Computed values

We ran r2SCAN meta-GGA on Al1 Sb3 Zr2 in No. 115 and found that its phonon-limited basal-plane resistivity at room temperature is 21.99 micro-ohm cm, its c-axis resistivity due to electron-phonon scattering at room temperature is 164.0 micro-ohm cm, its dimensionless electron–phonon coupling λ$_{el}$-ph is 0.369 and its electron mean free path λ (300 K) is 8.310 nm.
When Al1 N2 Ru1 Ti4 in No. 187 is calculated with r2SCAN meta-GGA (remark: doubtful), the phonon-limited basal-plane resistivity at room temperature is 55.83 micro-ohm cm, the c-axis resistivity due to electron-phonon scattering at room temperature is 120.7 micro-ohm cm, the dimensionless electron–phonon coupling λ$_{el}$-ph is 0.667 and the electron mean free path λ (300 K) is 2.760 nm.
When B4 Ca1 Mo1 in No. 191 is calculated with r2SCAN meta-GGA (remark: doubtful: two programs disagree under PBEsol), the phonon-limited basal-plane resistivity at room temperature is 11.26 micro-ohm cm, the c-axis resistivity due to electron-phonon scattering at room temperature is 44.59 micro-ohm cm and the dimensionless electron–phonon coupling λ$_{el}$-ph is 0.391.
We ran r2SCAN meta-GGA on Al3 Cu1 Mg3 Si2 in No. 189 and found that its phonon-limited basal-plane resistivity at room temperature is 21.27 micro-ohm cm, its c-axis resistivity due to electron-phonon scattering at room temperature is 17.31 micro-ohm cm, its dimensionless electron–phonon coupling λ$_{el}$-ph is 0.384 and its electron mean free path λ (300 K) is 9.583 nm.
We ran r2SCAN meta-GGA on Ga1 Se1 Zr1 in No. 129 and found that its phonon-limited basal-plane resistivity at room temperature is 22.75 micro-ohm cm, its c-axis resistivity due to electron-phonon scattering at room temperature is 271.8 micro-ohm cm, its dimensionless electron–phonon coupling λ$_{el}$-ph is 0.589 and its electron mean free path λ (300 K) is 5.634 nm.
When Ge2 Hf1 Si2 W1 in No. 99 (lattice parameters set to NbWGe$_{2}$Si$_{2}$ values) is calculated with r2SCAN meta-GGA, the phonon-limited basal-plane resistivity at room temperature is 16.88 micro-ohm cm, the c-axis resistivity due to electron-phonon scattering at room temperature is 26.18 micro-ohm cm, the dimensionless electron–phonon coupling λ$_{el}$-ph is 0.455 and the electron mean free path λ (300 K) is 10.11 nm.
We ran r2SCAN meta-GGA on Al4 In1 La2 Zn3 in No. 115 and found that its phonon-limited basal-plane resistivity at room temperature is 15.04 micro-ohm cm, its c-axis resistivity due to electron-phonon scattering at room temperature is 31.07 micro-ohm cm, its dimensionless electron–phonon coupling λ$_{el}$-ph is 0.226 and its electron mean free path λ (300 K) is 15.50 nm.
We ran r2SCAN meta-GGA on Al1 C2 Ta2 Zr1 in No. 186 and found that its phonon-limited basal-plane resistivity at room temperature is 24.60 micro-ohm cm, its c-axis resistivity due to electron-phonon scattering at room temperature is 51.80 micro-ohm cm, its dimensionless electron–phonon coupling λ$_{el}$-ph is 0.333 and its electron mean free path λ (300 K) is 7.327 nm.